half-Heusler YPdSb [F-43m] by DFT (r2SCAN) → shear modulus 48 GPa, Young's modulus 123 GPa
Ba₂Sr₄Pb₂NF [Cmmm, orthorhombic] by r2SCAN+rVV10 → shear modulus 29 GPa, Young's modulus 69 GPa
Ti₂Co₂NiCuIn₂ [P4̄m2, tetragonal] by DFT-PBEsol → shear modulus 58 GPa, Young's modulus 155 GPa
Na₃AgPd₂Te₄ [Cm, monoclinic] by DFT (r2SCAN) → shear modulus 10 GPa, Young's modulus 26 GPa
Ga2O3 [Fddd] by DFT (r2SCAN) → shear modulus 91 GPa, Young's modulus 230 GPa [experiment: Ga2O3 (β, C2/m): shear modulus 88 GPa (single crystal), Young's modulus 261 GPa (single crystal, nanomechanical resonators)]
Fe₉Si [P4/mmm, tetragonal] by DFT (r2SCAN) → shear modulus 77 GPa, Young's modulus 202 GPa
La2GdO4 [P-3m1] by DFT (r2SCAN) → shear modulus 37 GPa, Young's modulus 99 GPa
Al₃OF₇ [C2, monoclinic] by DFT (r2SCAN) → shear modulus 86 GPa, Young's modulus 210 GPa
Y₈Cu₄MnFe₃O₂₀ [Pm, monoclinic] by r2SCAN+U → shear modulus 44 GPa, Young's modulus 121 GPa
CaVO₂ [R3̄m, rhombohedral] by DFT (r2SCAN) → shear modulus 97 GPa, Young's modulus 241 GPa
Al₃Sn₂F₁₇ [P1̄, triclinic] by DFT (r2SCAN) → shear modulus 40 GPa, Young's modulus 92 GPa
Al₂SiTe [I4̄2d, tetragonal] by r2SCAN+rVV10 → shear modulus 33 GPa, Young's modulus 83 GPa
Th₂N₂Se [P3̄m1, trigonal] by DFT (r2SCAN) → shear modulus 63 GPa, Young's modulus 162 GPa
Tl₂PoTe₃ [C2/m, monoclinic] by DFT (r2SCAN) → shear modulus 14 GPa, Young's modulus 34 GPa
ferrosilite (ferrous metasilicate) [Pbca, orthorhombic] by r2SCAN+U+rVV10 → shear modulus 57 GPa, Young's modulus 146 GPa [experiment: shear modulus 52 GPa (ferrosilite (orthorhombic pyroxene), single crystal, 298 K, isotropic average)]
Pd₇Se₂ [P2₁/c, monoclinic] by DFT (r2SCAN) → shear modulus 33 GPa, Young's modulus 92 GPa
SrSn₆ [R3̄m, rhombohedral] by r2SCAN+rVV10 → shear modulus 26 GPa, Young's modulus 65 GPa
TaOs₈C [Cmcm, orthorhombic] by DFT (r2SCAN) → shear modulus 210 GPa, Young's modulus 534 GPa
Li2B3O4N [I-4m2] by DFT (r2SCAN) → shear modulus 119 GPa, Young's modulus 301 GPa
NiAlO₂ [C222, orthorhombic] by r2SCAN+U → shear modulus 35 GPa, Young's modulus 95 GPa
Ca₃Ni₄B₄N₃ [I4/mmm, tetragonal] by DFT (r2SCAN) → shear modulus 84 GPa, Young's modulus 212 GPa
Mg2Be9Si2 [I4/mcm] by DFT (r2SCAN) → shear modulus 48 GPa, Young's modulus 124 GPa
NaLi₅Ba₃Fe₃Al₃As₈P [Pmmn, orthorhombic] by DFT-PBEsol → shear modulus 37 GPa, Young's modulus 91 GPa
Hf₂Mn₄CuGa₂C₃ [Cmcm, orthorhombic] by DFT (r2SCAN) → shear modulus 104 GPa, Young's modulus 243 GPa
CaRuSiO5 [C2/c] by DFT (r2SCAN) → shear modulus 41 GPa, Young's modulus 113 GPa
Co₄ZnGa₃ [Im3̄m, cubic] by DFT (r2SCAN) → shear modulus 96 GPa, Young's modulus 241 GPa
CsICl2 [R-3m] by DFT (r2SCAN) → shear modulus 6 GPa, Young's modulus 16 GPa
NaZnP [P6₃/mmc, hexagonal] by DFT (r2SCAN) → shear modulus 32 GPa, Young's modulus 78 GPa
AlVN2 [P63/mmc] by DFT (r2SCAN) → shear modulus 266 GPa, Young's modulus 621 GPa
Ni₂VO₃(AsO₄) [Cc, monoclinic] by r2SCAN+U → shear modulus 36 GPa, Young's modulus 95 GPa
NbFe₂C₂ [P1̄, triclinic] by r2SCAN+rVV10 → shear modulus 81 GPa, Young's modulus 208 GPa
TiRuO₄ [I4₁/a, tetragonal] by r2SCAN+U → shear modulus 105 GPa, Young's modulus 276 GPa